Simulation summary

* Al₂O₃ in P1, no. 1: r²SCAN formation enthalpy -3.2 eV/atom [expt.: Al2O3 (α, R-3c): formation enthalpy -1675.7 kJ/mol]
* GdCo₄B in P6/mmm, no. 191: r²SCAN formation enthalpy -0.2 eV/atom
* Pd₃SnSb₂ in P2₁/m, no. 11: r²SCAN formation enthalpy -0.4 eV/atom
* K₃FeNp₂O₉ in P3̄m1, no. 164: r²SCAN formation enthalpy -2.6 eV/atom
* Ir₃PtGe₆ in R3, no. 146: r²SCAN formation enthalpy -0.2 eV/atom
* Zr₂TiNi₄As₄ in Pm, no. 6: r²SCAN formation enthalpy -0.8 eV/atom
* CsLiTeI₆ in P312, no. 149: r²SCAN+rVV10 formation enthalpy -0.7 eV/atom
* KHg₂PdF₈ in P1̄, no. 2: r²SCAN formation enthalpy -1.8 eV/atom